[LDA] CdZnSiO4 in Imma, No. 74: electron effective mass = 0.26 electron masses
[PBEsol] strontium aluminum titanium oxide SrAl2TiO6 in P4/mmm, No. 123: electron effective mass = 0.88 electron masses
[r2SCAN+rVV10] barium strontium zirconium oxide BaSrZr2O6 in P4/mmm, No. 123, [100]–[001] shear strain: +5.4%: electron effective mass = 0.50 electron masses
[rSCAN] LiCaHGeO4 in P21: electron effective mass = 0.48 electron masses
[PBEsol] La3TaO7 in C2221 (remark: doubtful): electron effective mass = 1.28 electron masses
[GLLB-SC] Ge3HfO8 in Immm, No. 71, uniaxial [010] strain of -0.75%: electron effective mass = 0.32 electron masses
[PBE] Mg2Zn2Si4P3N5 in P1, -2% uniaxial strain along [100]: electron effective mass = 0.63 electron masses
[PBE] lanthanum lutetium aluminum oxide LaLuAl2O6 in R32, No. 155, (0001) plane strained biaxially by +1.2%: electron effective mass = 1.90 electron masses
[LDA] Mo2SSe3 in P-3m1, +0.75% biaxial strain in the (0001) plane: electron effective mass = 0.61 electron masses
[PBEsol] GaAlB2N4 in P3m1, No. 156, (0001) plane strained biaxially by -0.75%: electron effective mass = 0.74 electron masses
[PBEsol] potassium yttrium titanium oxide KYTi2O6 in P4/mmm, No. 123 (remark: doubtful): electron effective mass = 0.55 electron masses
[RPBE] scandium indium aluminum oxide ScIn2AlO6 in R3, No. 146, +2% [0001] uniaxial strain, lateral dimensions fixed: electron effective mass = 0.33 electron masses